Q: What does PBEsol ΔSCF on r2SCAN+rVV10 geometries give for a surface Mo atom (bonded to H and 10 Mo, and to C of the adsorbate; 0.1 Å above the adsorbate-free surface's top heavy atom; one of 2 alike) beside reacted C2H4 (split into C2H2 (on Mo) and 2 × H (on Mo)) on pristine molybdenum (110) substrate (coverage 0.89 × 10¹⁴ cm⁻²) (remark: other products may be lower)?
A: The core-level Mo 3d5/2 binding energy (from the Fermi level, calibrated to one measured line) is 227.94 eV and the core-level Mo 3d5/2 binding-energy shift (relative to the substrate's own line) is 0.04 eV.